Formula	Case	Method	Mean distance to the nearest neighbour [Å]	Height between the outermost atoms [Å]	Mean distance from the Sn site to its 6 nearest neighbours [Å]
SnO2	two-dimensional (2D) nanosheet, on the lattice of PtO2	r²SCAN	2.076	2.055	2.076